| Compound | System | Theory | Remark | Result |
|---|---|---|---|---|
| aqueous oxidation of the Si-C bond in SiF3-CH2SiH3, a cluster model of SiC or SiCO, by the HO2⁻ anion | 3 further explicit waters, etchant at 1 mol/L, multistep oxidation | PBE0-D3(BJ)/SMD//B3LYP-D4 | this method missed its lab check; no saddle was found, so a constrained structure stands in for it; in ωB97M-V/SMD it lies below a neighboring minimum, so is no barrier from that side | ΔG‡(TS1) vs. separated reactants (Si–O formation, 25 °C) 24.9 kJ mol⁻¹ |
| reaction in water in which H2O2 oxidizes the Si–H bond of SiH(SiH3)(OH)–H (a molecular model of silicon) | 3 further explicit waters, etchant at 1 mol/L, multistep oxidation | ωB97M-V/SMD//B3LYP-D4 | this method missed its lab check; in ωB97M-V/SMD it lies below a neighboring minimum, so is no barrier from that side | G(TS1) − G(separated reactants) for Si–O bond formation with H transfer at 25 °C 71.5 kJ mol⁻¹ |
| the aqueous oxidation of the Si-Si bond of SiH(OH)2-SiH3 (a cluster model of silicon) by peracetic acid with HF | 3 further explicit waters, etchant at 1 mol/L, its parts already together, multistep oxidation | ωB97M-V/SMD//B3LYP-D4 | this method missed its lab check; in ωB97M-V/SMD it lies below a neighboring minimum, so is no barrier from that side | G(TS1) − G(separated reactants) for Si–O bond formation with H transfer at 25 °C 62.0 kJ mol⁻¹; relative free energy of the second transition structure (H transfer) at 25 °C, with the sum of the isolated reactants set to zero 60.5 kJ mol⁻¹ |
| Ge-Ge scission by NH2O⁻(aq) (Ge model cluster: Ge(GeH3)3-GeH3) | 3 further explicit waters, etchant at 1 mol/L, direct path with no adduct | PBE0-D3(BJ)/SMD//B3LYP-D4 | this method missed its lab check; no saddle was found, so a constrained structure stands in for it | Gibbs free energy change from the isolated reactants to the first transition state, where the germanium–oxygen bond forms and the germanium–germanium bond breaks, at 25 °C 105.4 kJ mol⁻¹ |
| the aqueous cleavage of the Si-O bond of Si(OSiH3)2(O⁻)-OSiH3 (a cluster model of SiO2 in an alkali) by acid hydrolysis with H3O⁺ | 3 further explicit waters, etchant at 1 mol/L, associative path | ωB97M-V/SMD//B3LYP-D4 | this method missed its lab check; in ωB97M-V/SMD it lies below a neighboring minimum, so is no barrier from that side | ΔG‡(TS1) vs. separated reactants (Si–O formation, 25 °C) -17.8 kJ mol⁻¹; relative free energy of the second transition structure (H transfer) at 25 °C, with the sum of the isolated reactants set to zero 6.9 kJ mol⁻¹; ΔG‡ for H transfer via TS3 measured from the separated reactants at 25 °C 6.4 kJ mol⁻¹ |
| cleavage of the Si–O bond by aqueous OH⁻ in the Si(OSiH3)2F-OSiH3 cluster model of SiO2 | 3 further explicit waters, etchant at 1 mol/L, associative path | ωB97M-V/SMD//B3LYP-D4 | this method missed its lab check; no saddle was found, so a constrained structure stands in for it | ΔG‡(TS1) vs. separated reactants (Si–O formation, 25 °C) 36.8 kJ mol⁻¹ |
| aqueous cleavage of the Sn-O bond of Sn(OH)3-OIn(OH)2(H2O) (a cluster model of an oxide of In, Ga, Zn or Sn, such as IGZO or ITO) by H3PO4 | 3 further explicit waters, etchant at 1 mol/L, a path on which the metal first binds the new group | LC-ωPBE-D3(BJ)/SMD//B3LYP-D4 | this method missed its lab check; includes the metal's uptake of water; the metal may hold too few waters; forms with a further bridge, which can be much lower, were left out | ΔG‡(TS1) vs. separated reactants (Sn–O formation, 25 °C) -82.3 kJ mol⁻¹; Gibbs free energy of the first intermediate (bond intact, new non-water ligand on the metal) relative to the separated reactants at 25 °C -139.8 kJ mol⁻¹; free energy of intermediate 2, with the bond unbroken and a new non-aqua ligand on the metal centre, relative to the isolated reactants at 25 °C -102.2 kJ mol⁻¹; Gibbs free energy change from the isolated reactants to transition state 3 (tin–oxygen bond scission) at 25 °C -87.6 kJ mol⁻¹ |
| the aqueous oxidation of the Si-B bond of SiF3-BH3⁻ (a cluster model of boron-doped silicon) by peracetic acid | 3 further explicit waters, etchant at 1 mol/L, multistep oxidation | ωB97M-V/C-PCM//B3LYP-D4 | this method missed its lab check; in ωB97M-V/SMD it lies below a neighboring minimum, so is no barrier from that side | Gibbs activation energy ΔG‡ of TS1 measured from the separate reactants (2 H transfers with formation of the Si-O bond, 25 °C) 110.0 kJ mol⁻¹ |
| F⁻ cleavage of Si-C in SiF3-CF3(aq), a cluster model of a low-κ film as made or after plasma | 3 further explicit waters, etchant at 1 mol/L, associative path | ωB97M-V/C-PCM//B3LYP-D4 | this method missed its lab check; no saddle was found, so a constrained structure stands in for it | ΔG‡(TS1) vs. separated reactants (Si–F formation, 25 °C) 37.6 kJ mol⁻¹ |
| the aqueous oxidation of the Ge-Ge bond of Ge(GeH3)2(OH)-GeH3 (a cluster model of germanium) by H2O2 with F⁻ | 3 further explicit waters, etchant at 1 mol/L, its parts already together, multistep oxidation | LC-ωPBE-D3(BJ)/SMD//B3LYP-D4 | this method missed its lab check; in ωB97M-V/SMD it lies below a neighboring minimum, so is no barrier from that side | Gibbs activation energy ΔG‡ of TS1 measured from the separate reactants (2 H transfers with formation of the Ge-O bond, 25 °C) 63.2 kJ mol⁻¹ |
| the aqueous cleavage of the Si-O bond of SiF3-OSi(OH)3 (a cluster model of SiO2) by OH⁻ | 4 further explicit waters, etchant at 1 mol/L, associative path | r2SCAN-D4/SMD//B3LYP-D4 | this method missed its lab check; the vibrations don't confirm a saddle | ΔG‡(TS1) vs. separated reactants (Si–O formation, 25 °C) -23.6 kJ mol⁻¹ |
| acid hydrolysis of the Si–N bond in the SiCN cluster model SiF3-N(CH3)SiH3 by aqueous H3O⁺ | 3 further explicit waters, etchant at 1 mol/L, associative path | ωB97M-V/SMD//B3LYP-D4 | this method missed its lab check; no saddle was found, so a constrained structure stands in for it | ΔG‡(TS1) vs. separated reactants (Si–O formation, 25 °C) 58.0 kJ mol⁻¹; free energy of the Si–N bond-breaking transition state TS4 relative to the isolated reactants at 25 °C 24.6 kJ mol⁻¹ |
| oxidative attack of H2O2 on the In–Sb bond of the InCl2(H2O)–SbH2 cluster model of InSb in water | 3 further explicit waters, etchant at 1 mol/L, multistep oxidation | ωB97M-V/SMD//B3LYP-D4 | this method missed its lab check; includes the metal's uptake of water; the metal may hold too few waters | Gibbs activation energy ΔG‡ of TS1 measured from the separate reactants (2 H transfers with formation of the In-O bond, 25 °C) 66.3 kJ mol⁻¹; Gibbs free energy change from the separated reactants to the bond-intact intermediate bearing a new non-water ligand on the metal center at 25 °C 43.8 kJ mol⁻¹; G_rel of TS2 (Sb–O formation, In–Sb and O–O scission, 25 °C, zero at isolated reactants) 120.0 kJ mol⁻¹ |
| acid hydrolysis of the Si–O bond in the SiO2 cluster model Si(OSiH3)F2-OSiH3 by aqueous H3O⁺ | no further explicit waters, etchant at 1 mol/L, associative path | ωB97M-V/SMD//B3LYP-D4 | this method missed its lab check; with so few waters the separated reactants lie too high, so the etchant seems too reactive | G(TS1) − G(separated reactants) for Si–O bond formation with H transfer at 25 °C 102.4 kJ mol⁻¹; Gibbs free energy of the intermediate (adduct) relative to the separated reactants at 25 °C 68.7 kJ mol⁻¹; ΔG_TS2 (Si-O breaking + H transfer, T = 25 °C, relative to the free reactants) 97.9 kJ mol⁻¹; Gibbs energy ΔG of the post-reactive complex relative to the reactants at infinite separation (25 °C) 50.6 kJ mol⁻¹ |
| acid hydrolysis of the Al–Sb bond in the AlSb cluster model Al(OH)2(H2O)-SbH2 by aqueous H3O⁺ | 3 further explicit waters, etchant at 1 mol/L, hydrolysis | ωB97M-V/SMD//B3LYP-D4 | this method missed its lab check; includes the metal's uptake of water; the metal may hold too few waters | G_rel(TS1), separated-reactant reference, Al–Sb cleavage, 25 °C 13.8 kJ mol⁻¹; relative Gibbs energy of the intermediate with respect to the separated reactants, with the bond broken and no new group other than water on the metal, at 25 °C -21.6 kJ mol⁻¹; relative free energy of the second transition structure (H transfer) at 25 °C, with the sum of the isolated reactants set to zero -13.0 kJ mol⁻¹; Gibbs energy ΔG of the post-reactive complex relative to the reactants at infinite separation (25 °C) -84.1 kJ mol⁻¹ |
| oxidation of the Si-Si bond of SiF-Si by ClO⁻ in water, at a corner of a ten-atom silicon cage capped with H as on a (111) face (cluster model) | 3 further explicit waters, etchant at 1 mol/L, multistep oxidation | PBE0-D3(BJ)/SMD//B3LYP-D4 | this method missed its lab check; the vibrations don't confirm a saddle | ΔG‡(TS1) vs. separated reactants (Si–O formation, 25 °C) 45.7 kJ mol⁻¹ |
| aqueous cleavage of the Si-B bond of SiF3-BH3⁻ (a cluster model of boron-doped silicon) by HF | 3 further explicit waters, etchant at 1 mol/L, associative path | DLPNO-CCSD(T)/CBS//B3LYP-D4 plus ωB97M-V/SMD solvation | this method missed its lab check; in ωB97M-V/SMD it lies below a neighboring minimum, so is no barrier from that side | G(TS1) − G(separated reactants) for Si–F bond formation with H transfer at 25 °C 85.3 kJ mol⁻¹ |
| cleavage of the Si–N bond by aqueous F⁻ in the SiF3-N(CH3)2 cluster model of SiCN | 3 further explicit waters, etchant at 1 mol/L, associative path | ωB97M-V/SMD//B3LYP-D4 | this method missed its lab check; in ωB97M-V/SMD it lies below a neighboring minimum, so is no barrier from that side | ΔG‡(TS1) vs. separated reactants (Si–F formation, 25 °C) 35.7 kJ mol⁻¹; Gibbs energy at 25 °C of the second transition state, where the silicon–oxygen bond forms, referenced to infinitely separated reactants 7.3 kJ mol⁻¹; ΔG‡ of TS3 (step with 3 H transfers) with respect to the separated reactants at 25 °C 10.5 kJ mol⁻¹ |
| the aqueous cleavage of the Ge-N bond of GeF3-NH2 (a cluster model of the oxidised surface of a nitride of Ge) by HF | 3 further explicit waters, etchant at 1 mol/L, associative path | LC-ωPBE-D3(BJ)/SMD//B3LYP-D4 | this method missed its lab check; no saddle was found, so a constrained structure stands in for it | Gibbs activation energy ΔG‡ of TS1 measured from the separate reactants (2 H transfers with formation of the Ge-F bond, 25 °C) 31.6 kJ mol⁻¹ |
| aqueous-phase Ge–O bond scission in the cluster model Ge(GeH3)3–OGeH3 of native GeOx, etchant HCl | 3 further explicit waters, etchant at 1 mol/L, its parts already together, associative path | PBE0-D3(BJ)/SMD//B3LYP-D4 | this method missed its lab check; no saddle was found, so a constrained structure stands in for it | ΔG‡(TS1) vs. separated reactants (Ge–Cl formation, 25 °C) 32.6 kJ mol⁻¹; relative free energy of TS2 at 25 °C (Ge-O cleavage, separated reactants taken as zero) -1.4 kJ mol⁻¹ |
| the aqueous cleavage of the Si-O bond of Si(CH3)2-O in the ring Si(CH3)2O(SiH2O)3 (a cluster model of a low-k organosilicate) by HF | 3 further explicit waters, etchant at 1 mol/L, associative path | ωB97M-V/SMD//B3LYP-D4 | this method missed its lab check; in ωB97M-V/SMD it lies below a neighboring minimum, so is no barrier from that side | Gibbs activation energy ΔG‡ of TS1 measured from the separate reactants (2 H transfers with formation of the Si-F bond, 25 °C) 93.7 kJ mol⁻¹; Gibbs free energy of TS2 (Si–O bond cleavage with 2 H transfers) relative to the separated reactants at 25 °C 88.4 kJ mol⁻¹ |
| cleavage of the Si–Si bond in the Si cluster model Si(SiH3)F2-SiH3 by aqueous HF2⁻ | no further explicit waters, etchant at 1 mol/L, associative path | LC-ωPBE-D3(BJ)/SMD//B3LYP-D4 | this method missed its lab check; no saddle was found, so a constrained structure stands in for it; in ωB97M-V/SMD it lies below a neighboring minimum, so is no barrier from that side; with so few waters the separated reactants lie too high, so the etchant seems too reactive | ΔG‡(TS1) vs. separated reactants (Si–F formation, 25 °C) 24.0 kJ mol⁻¹ |
| aqueous etch step in which H2O cleaves the Ge-Ge bond of GeH(OH)2-GeH3 (cluster model of Ge) with assistance from NH3 | 3 further explicit waters, etchant at 1 mol/L, associative path | ωB97M-V/SMD//B3LYP-D4 | this method missed its lab check; in ωB97M-V/SMD it lies below a neighboring minimum, so is no barrier from that side | G(TS1) − G(separated reactants) for Ge–O bond formation with H transfer at 25 °C 55.8 kJ mol⁻¹ |
| Si-O bond-breaking step in wet etching of SiO2 (modeled by the Si(OH)3-OSi(OH)3 cluster) by liquid water | 6 further explicit waters, in pure water, associative path | ωB97M-V/SMD//B3LYP-D4 | this method missed its lab check; in ωB97M-V/SMD it lies below a neighboring minimum, so is no barrier from that side | ΔG‡(TS1) vs. separated reactants (Si–O formation, 25 °C) 38.2 kJ mol⁻¹; relative free energy of the second transition structure (H transfer) at 25 °C, with the sum of the isolated reactants set to zero 60.1 kJ mol⁻¹; ΔG‡ for H transfer via TS3 measured from the separated reactants at 25 °C 62.3 kJ mol⁻¹; free energy of the Si–O bond-breaking transition state TS4 relative to the isolated reactants at 25 °C 57.8 kJ mol⁻¹ |